Computed values

Calculations on B incorporated on the O sublattice (B_{O}) in cubic Y2O3 (Ia-3) with DD-RSH-CAM yield a distance between B and its nearest neighbor O in the +5 charge state of 1.47 Å, an off-centre displacement of the B atom at charge +5 of 2.36 Å, a distance between B and its nearest neighbor O in the +4 charge state of 1.48 Å, an off-centre displacement of the B atom at charge +4 of 2.77 Å, a distance between B and its nearest neighbor O in the +3 charge state of 1.38 Å and an off-centre displacement of the B atom at charge +3 of 2.25 Å.
Calculations on B incorporated on the O sublattice (B_{O}) in tetragonal perovskite BaTiO3 (at the 1b Wyckoff position with 2 Ti nearest neighbours, average distance 2.05 Å) with DD-RSH-CAM (remark: the perfect host is probably unstable at 0 K; this charge state isn't settled) yield a distance between B and its nearest neighbor O in the +5 charge state of 1.36 Å, an off-centre displacement of the B atom at charge +5 of 2.40 Å, a distance between B and its nearest neighbor O in the +3 charge state of 1.34 Å, an off-centre displacement of the B atom at charge +3 of 0.82 Å, a distance between B and its nearest neighbor Ti in the -2 charge state of 2.05 Å and an off-centre displacement of the B atom at charge -2 of 0.12 Å.